formula; space group; method; result
C₁₇H₁₈O₅; C2; r²SCAN+rVV10; "n(C 2p) per atom summed over filled states 2.7; occupied C 2p band center relative to the valence band maximum -5.00 eV; n(H 1s) per atom summed over filled states 0.7; occupied H 1s band center relative to the valence band maximum -4.90 eV; n(O 2p) per atom summed over filled states 4.4; occupied O 2p band center relative to the valence band maximum -4.05 eV"
GaCa₆Ge₂; Immm; DFT (r2SCAN); DOS at E_F 0.50 per eV per atom
SnCoTi₄; P4/mcc; DFT (r2SCAN); "shortest Ti–Co bond length 2.52 Å; Sn–Sn nearest-neighbor distance 2.67 Å"
SrKSb; P4/nmm; r²SCAN+rVV10; "density of states effective mass for electrons 0.34 mₑ; effective DOS N_c (T = 300 K) 5e+18 cm^-3; energy of the next conduction band above the lowest one 0.00 eV; effective mass of holes 4.8 mₑ; density of states effective mass of holes 10 mₑ; N_v at room temperature 8.5e+20 cm^-3"
BiYBa₂O₆; C2/m; hybrid DFT (HSE06); theoretical bandgap energy 3.7 eV
ReO₂Br₂; I4/mmm; r²SCAN+rVV10; atomic volume 21 Å³/atom
CaLiI₃; P2₁/m; r²SCAN+rVV10; theoretical bandgap energy 4.1 eV
Hf2TiNi2Pd2As4; Pm; DFT (r2SCAN); "zz component of the Ti electric-field-gradient tensor in its principal axis system -2.24 ×10²¹ V/m²; EFG asymmetry (Ti) 0.56; magnitude of e²qQ/h at the Ti site 13.4 MHz; highest Ti NQR frequency 2.77 MHz"
HfTaSn; I4/mmm; DFT (r2SCAN); "n(Sn 5p) per atom summed over filled states 3.0; band center ε_5p − E_F of occupied Sn states -3.15 eV"
Sn₅Co₂Y₄; C2/m; DFT (r2SCAN); formation enthalpy -0.6 eV per atom
IrPtRbO₆; P312; DFT (r2SCAN); "energy above the hull (EAH) 43 meV atom⁻¹; crystal binding energy relative to isolated atoms 4.24 eV per atom; density 6.37 g/cm³; formation energy per atom including spin-orbit coupling -0.876 eV per atom"
Ag₂Pd₉Sc; P4/mmm; DFT (r2SCAN); "optical reflectivity R at 450 nm 60 %; optical reflectivity R at 550 nm 57 %; optical reflectivity R at 633 nm 63 %; optical reflectivity R at 650 nm 64 %"
Ra2FeTaO6; Fm-3m; r²SCAN+U; atomic volume 14 Å³/atom
CuAgF₃; P2₁/c; DFT (r2SCAN); "shortest Cu–F bond length 1.88 Å; shortest Ag–F bond length 2.36 Å"
BaNdFe2O5; Pmma; r²SCAN+U; a-axis hole mass m_h,a 4.3 mₑ
Fe7Ni; I4/mmm; DFT (r2SCAN); "shear modulus 87.5 GPa; E 227 GPa; Poisson ratio 0.30; density 8.03 g/cm³; bulk modulus under hydrostatic loading 189 GPa; elastic anisotropy (universal index) 0.62"
Al₃Ca₂Ge; R3̄m; DFT (r2SCAN); "width of the hyperbolic region 0.00 eV; average interband ε₂ between 800 and 2500 nm 39"
OsAc₃Li₂O₉; P3̄m1; hybrid DFT (HSE06); theoretical bandgap energy 0.3 eV
C₁₈H₂₀MnN₄O₆S₂; P1̄; r²SCAN+rVV10; "zz component of the Mn electric-field-gradient tensor in its principal axis system -2.31 ×10²¹ V/m²; EFG asymmetry (Mn) 0.22; magnitude of e²qQ/h at the Mn site 18.4 MHz; highest Mn NQR frequency 5.47 MHz; zz component of the S electric-field-gradient tensor in its principal axis system 20.2 ×10²¹ V/m²; EFG asymmetry (S) 0.06"
Bi₁₂Pd₄Sr; Im3̄; r²SCAN+rVV10; atomic volume 29 Å³/atom
BaMgIrGa2; P4/mmm; DFT (r2SCAN); incompressibility 74 GPa
SnRh₅Sc₂; Pbam; DFT (r2SCAN); "Im ε_inter at ħω = 3 eV 18; Im ε_inter at ħω = 5 eV 9.2"
KRuP₂O₈; P1̄; DFT (r2SCAN); "n(O 2p) per atom summed over filled states 4.9; occupied O 2p band center relative to the valence band maximum -3.19 eV"
La₄SiN₂; Cmcm; DFT (r2SCAN); "stiffness coefficient c11 124 GPa; stiffness coefficient c12 46.1 GPa; stiffness coefficient c13 58.5 GPa; stiffness coefficient c22 118 GPa; stiffness coefficient c23 58.3 GPa; stiffness coefficient c33 126 GPa"